Computed values

Within r2SCAN, an O atom (of a hydroxyl; neighbours Zn at 1.90 Å (which has 4 O), In at 2.12 Å (5 O); H at 0.992 Å; 0.99 Å from the defect) at interstitial H (charge -1; as a hydroxyl; nearest metals Zn at 2.5 Å, In at 2.7 Å, In at 2.7 Å, Ga at 2.9 Å and Ga at 3.6 Å) in InGaZnO4 in a low-density amorphous state at 4.75 g/cm³ (remark: not checked against measurements; a learned potential made the glass; it may ionize in a larger cell; metals trap two of the electrons, and in HSE06 such forms are almost never as stable as charge +1; without the cell's charged background, about 0.2 eV higher per unit of positive charge; with the core hole its sign may differ) is found to have an initial-state O 1s core-level binding energy shift relative to the O average in the defect-free film of -0.01 eV and an initial-state O 1s core-level binding energy shift relative to the same atom in the defect-free structure of 0.45 eV.